DFT results

Y2Re4SiGeC2 [Amm2], +1.6% biaxial strain in the (001) plane | DFT (PBEsol) | calculated band gap Eg 0.0 eV